HSE06+D3(BJ) gives a sheet of Ga4TeSeS2 (-1.5% uniaxial strain along a shortest lattice vector) (remark: doubtful) an EA of 3.55 eV.